With ωB97M-V//ωB97X-D3(BJ), we obtain for gaseous NbCl4(NEtMe) (name: tetrachloro(ethylmethylamido)niobium) an energy change of the anion on relaxation from the neutral geometry of -0.36 eV.